Calculated properties

r2SCAN+rVV10 gives NiLa6Sb2 [P-62m, no. 189] (remark: metallic, and in good metals electrons carry most of the heat) a Pugh ratio (K/G) of 2.16, a vl of 3.29 km/s, a shear wave velocity of 1.76 km/s, an average sound velocity of 1.97 km/s, a Debye characteristic temperature of 187 K and a minimum lattice thermal conductivity of 0.39 W/mK.
r2SCAN+rVV10 predicts that C19H14NP [P-1, no. 2] has a stiffness coefficient c24 of 0.4 GPa, a stiffness coefficient c25 of 1.3 GPa, a stiffness coefficient c26 of 1.2 GPa, a stiffness coefficient c34 of 1.4 GPa, a stiffness coefficient c35 of 2.6 GPa and a stiffness coefficient c36 of 0.7 GPa.